{"formula": "rhombohedral WSeTe", "sg": "R3m", "case": "sheet, 2-layer slab", "xc": "PBE+D3(BJ)", "average nearest-neighbor distance [angstrom]": 2.605, "z_max − z_min of the atomic positions [angstrom]": 10.14, "average layer-to-layer distance [angstrom]": 6.626}
{"formula": "trigonal In₂GaAl₃P₆", "sg": "P31m", "xc": "DFT (PBE)", "remark": "doubtful", "me* [m0]": 0.35}
{"formula": "triclinic Zn₄Sn₄SbP₇", "sg": "P1", "xc": "rSCAN", "remark": "doubtful: it includes the strain energy of another functional's geometry", "excess enthalpy over a mechanical mixture of I4̄2d ZnSnSb₂ and I4̄2d ZnSnP₂ [meV/atom]": 25.22}
{"formula": "orthorhombic RuGeS", "sg": "Pmn2₁", "case": "(100)-oriented surface, 5.9 Å thick", "xc": "r2SCAN meta-GGA", "ionization energy [eV]": 4.67}